Simulation summary

formula	symmetry	case	theory	remark	result
a-InGaZnO (In:Ga:Zn = 3:2:1)	-	O atom (bonded to 2 In and 1 Ga; 3.16 Å from the defect) at an O vacancy (charge +2; the missing O was bonded to 1 In and 2 Ga; nearest metals Ga at 1.7 Å, In at 2.4 Å, Ga at 2.9 Å, Ga at 3.0 Å and In at 3.4 Å)	HSE06 on r²SCAN geometries	such values missed their lab check; a learned potential made the glass; includes a lasting rearrangement of the glass	¹⁷O C_Q 4.85 MHz
O vacancy near the interface of SiO2 on relaxed Si0.5Ge0.5(001)	-	0.1 Å into the Si0.5Ge0.5 from interface 1, total charge 0, reaction: Si-Si + H2 → Si-H + H-Si	r2SCAN	one path at one site in one model; the reactants have a lower arrangement; not checked against measurements	energy of the initial state with respect to the neutral site plus free H2 0.75 eV
initially bare ZrN(100), after adsorbing 2.4 H per nm²	-	removal of one surface atom as ZrH(g), 0.84 nm² cell	rev-vdW-DF2//r²SCAN+rVV10	not checked against measurements; an upper bound	E_removal (easiest site found, any ligands from the surface) 8.86 eV
InGaZnO4	P2/m	Hf on In's site next to interstitial F, with its cations ordered, on the In site with 6 O neighbours at a mean 2.19 Å, net spin 0 μB at charge +2 and 1 μB at charge +1	r2SCAN	the same atoms are lower as another defect; a lower electronic state was found; one charge would lose its carrier to a band; one vibration describes it poorly; such barriers missed their lab check, and real ones can be far lower	classical hole capture barrier at charge +1 from the configuration coordinate diagram 1.13 eV
F-terminated Ge(100)-(2×1), one F per dimer atom	-	etch step (*Ge)2GeF2 + Cl(g) → (*Ge)GeClF2 + *Ge• (Cl• breaking the Ge-Ge back bond; once the site has reacted with 1 F2), 1.28 nm² supercell	rev-vdW-DF2//r²SCAN+rVV10	not checked against measurements; without the halogen atom's spin-orbit coupling	reaction energy from the separated reactants to the product, at the best site found -2.04 eV
a-Si2N2O with coverages of 1.7 nm⁻² for NH2, 3.4 nm⁻² for OH and 3.4 nm⁻² for NH	-	etch step (*N)(*O)2SiF + HF(g) + HF(g) → (*N)(*O)SiF2 + *OH + HF(g) (HF breaking the Si-O back bond, with a second HF as the proton's relay), reacting Si (pre-reaction bonds Si–F 1.59, Si–O 1.62/1.62, Si–N 1.70 Å), 1.62 Å bond broken, 1.18 nm² slab cell	transition-state theory on r²SCAN+rVV10	this method missed its lab check on barriers; its edge-sharing tetrahedra may be unusually reactive; one patch of a glass that a learned potential made; one site of one small amorphous model; the surface is metastable, as it has a lower form	log10(k/s⁻¹) for barrier crossing from the adsorbed state at 25 °C -6.4; log10(k/s⁻¹) for barrier crossing from the adsorbed state at 250 °C 1.5; log10(k/s⁻¹) for barrier crossing from the adsorbed state at 600 °C 5.7
ferroelectric orthorhombic HfO2	-	defect pair of a magnesium-on-hafnium substitution and an yttrium-on-hafnium substitution (Mg_Hf–Y_Hf), most favourable atomic arrangement for each defect charge	r2SCAN	not checked against measurements	relaxation volume ΔV_rel of the 0 charge state 7.6 Å3
gaseous SeMe(NiPr2)	-	name: (diisopropylamido)(methyl)selenium	ωB97M-V//ωB97X-D3(BJ)	not checked against measurements; the ion is at best metastable	adiabatic IP 7.02 eV
Ca/Sn co-substituted wurtzite GaN with cation-site fractions of 4.17% Ca and 4.17% Sn	-	fully relaxed, one Ga44Ca2Sn2N48 SQS, lowest unconstrained polarization switching pathway found for 48 f.u.	r²SCAN+rVV10	-	volume per cation site at the transition state 23.90 Å3; c/a ratio at the transition state 1.639; theoretical VBM–CBM gap (at the transition state) 1.78 eV
wurtzite AlN	P63mc	Sc on Al's site next to Zr on Al's site, charge +1, atom: Sc with 5 N at 2.02 to 2.80 Å, part of the defect	PBEsol ΔSCF on r²SCAN geometries	such values missed their lab check, which had only other elements	ΔE_B(Sc 2p) relative to Sc_Al (q = 0) 0.48 eV
GaN	P63mc	recoiling N atom, wurtzite structure, bonded to 4 Ga, 192-atom cell at 0 K, kicked about 3° off [000-1], 3° from pointing at a bonded neighbour, on a line that passes 0.1 Å from the Ga atom 1.9 Å ahead, one trajectory after a recoil of 74 eV	RPBE on r²SCAN geometries	not checked against measurements; the pseudopotentials are a few % off in the closest collision	maximum potential energy along the trajectory relative to the perfect crystal 60.91 eV
zinc-blende InP	F-43m	interstitial H, charge 0, spin 1/2, about C3v symmetry, nucleus: H with 1 P at 1.46 Å, part of the defect, 4.48 Å from the atom with the most spin	HSE06	this charge is never the stable one	weakest principal component of the ¹H hyperfine interaction 231 MHz; intermediate-magnitude principal value of the ¹H hyperfine tensor 231 MHz; largest-magnitude eigenvalue of A(¹H) 233 MHz
polar orthorhombic ZrO2 (space group 29) with cation-site Sc at 12.5% and compensating O vacancies on 3.12% of the O sublattice	-	(111) film, 0% biaxial strain, one Zr28Sc4O62 SQS	r²SCAN+rVV10	not checked against measurements; the polar phase is strongly distorted	unit-cell edge length a 5.233 Å; unit-cell edge b 5.065 Å; c-axis lattice parameter 5.107 Å
V_O carrying 2 extra H atoms near the amorphous SiO2/orthorhombic Hf0.5Zr0.5O2(100) interface	-	d_int = 5.7 Å (in a-SiO2, from interface #1)	TASK	one site in one model; shallow levels aren't counted; includes a wider rearrangement of the stack	stable charge state (E_F at VBM of orthorhombic Hf0.5Zr0.5O2) 2 e; favoured charge state with the Fermi level at the conduction band edge of orthorhombic Hf0.5Zr0.5O2 0.00 e
h-BN	P63/mmc	defect pair of a carbon-on-nitrogen substitution and a magnesium-on-boron substitution (C_N–Mg_B), at the measured lattice, charge +1, spin 1/2, about Cs symmetry, nucleus: C with 2 B at 1.49 Å and 1 Mg at 2.10 Å, part of the defect, 2.69 Å from the atom with the most spin	PBEsol on HSE06 geometries	-	carbon-13 contact hyperfine coupling 4.82 MHz; axial component b of the carbon-13 hyperfine tensor (A∥ = a + 2b) -11.3 MHz; Voronoi spin population of the atom -0.048 electrons
interstitial O in amorphous In-Ga-Zn-O with an In:Ga:Zn atomic ratio of 1:2:1	-	site hosting a peroxo group at defect charge 0, one O neighboring Zn at 2.03 Å and In at 2.17 Å, its partner three In at 2.18, 2.25 and 2.52 Å, Fermi level at the bottom of the conduction band, with respect to 1/2 O2	HISS	a learned potential made the glass; not checked against measurements, and a related check on crystals missed; one site in one model; a lower form exists	defect formation energy, q = -2 -3.14 eV
Mn grain-boundary diffusion in the (11-24)[1-100] symmetric tilt GB of HCP Ru	-	-	r2SCAN	this method missed its lab check	activation enthalpy of diffusion in the [1-100] direction, including any defect formation enthalpy 2.71 eV; activation enthalpy of diffusion in the [22-4-3] direction, including any defect formation enthalpy 2.51 eV; activation energy difference relative to bulk diffusion, along the easiest direction -2.47 eV; Q_gb,min − Q_bulk + E_seg -2.86 eV
[Zr(HPO4)(OH)(H2O)4]+ (solvent: water)	-	pentagonal bipyramidal, singlet, ligand bound by 2 phosphoryl O, protonated at phosphoryl O; ligand, in any protonation state: phosphate	B3LYP-D4/C-PCM with no outer waters	-	O-H bond distance (most positive H) 0.971 Å; ZPE correction 362.7 kJ/mol; ligancy of Zr 7
migration of the P atom from a deeper site toward the Si-terminated (10-12) surface of TaSi2	-	from the preferred subsurface site in the top 2.15 Å to the preferred adsorption site, at 1.0 P atoms per nm²	rev-vdW-DF2	not checked against measurements; a host atom moved far off its site; metastable, as a structure with a displaced host atom lies over 1 eV lower; rough, as the saddle is mainly a motion of other atoms	zero-point energy correction to the barrier -0.02 eV; pre-exponential factor at 300 °C 6.3e+12 s⁻¹
amorphous La2Si2O7	-	reaction Si-O + H2S → Si-SH + H-O of one molecule with one Si-O bond, at one 1.66 Å bond picked as typical, with the attacked Si bonded to 4 O, and the leaving O to 2 Si at an angle of 118° to the bond	PBE0-D3(BJ) on r²SCAN+rVV10 geometries	barely checked against measurements; a learned potential made the glass; other bonds change too; probably about 0.2 eV too low, to judge by coupled cluster on molecules; the search is unsure in glasses with a metal; the highest of 2 saddles; includes the molecule's move from another atom, where it may react more easily; a higher saddle may lie on the way	activation energy relative to the molecule's lowest-energy state next to the bond 1.06 eV
a-ZrO2	-	one triplet O2 molecule, at one cell's bottleneck, in a ring of 4 Zr and 4 O atoms, centred 1.43 Å from the nearest atom of the undisturbed glass, closest contact O to O 2.07 Å	r²SCAN+rVV10	not checked against measurements; a learned potential made the glass; the search can miss sites where the gas takes an electron or reacts; for the intact gas, which may also react with the glass; the gas is partly an ion, which semilocal DFT favours; some of the gas's spin passes to the glass; a lower path may be missing	overall permeation barrier along the optimal minimum-energy path (MEP) through the glass, referenced to the isolated gas species 3.66 eV; energy barrier for diffusion along the easiest path through the glass (highest point minus lowest-energy site) 3.00 eV; ZPVE contribution to the permeation energy barrier 0.06 eV
aqueous WO2(OH)-OWO2OH + F⁻ reaction (W–O cleavage, WO3 cluster model)	-	plus 6 explicit H2O, etchant conc. 1 M, route beginning with attachment of the incoming group to the metal	r²SCAN-D4/SMD//B3LYP-D4	this method missed its lab check; the change with temperature is unreliable; the metal has fewer neighbors than in many solids, so may react far more easily than its film; the metal may hold too few waters; ωB97M-V's barriers on metals are below measured ones; forms with a further bridge, which can be much lower, were left out	log10 of the per-bond transition state theory rate in s⁻¹ at 80 °C in 1 M etchant 6.4
cubic Sc2O3	-	argon interstitial defect (Ar_i)	DD-RSH-CAM	the guest may have taken a host atom's site	shortest Ar–Sc separation, defect charge +2 2.44 Å
MgO	-	germanium-on-magnesium substitution (Ge_Mg), N↑ − N↓ equivalent to 0 μB at q = +2 and 1 μB at q = +1	DD-r²SCAN	one charge is never the lowest (negative U)	configuration coordinate displacement ΔQ for the +2/+1 transition 2.23 amu^½ Å; maximum displacement of any atom between the q = +2 and q = +1 geometries 0.25 Å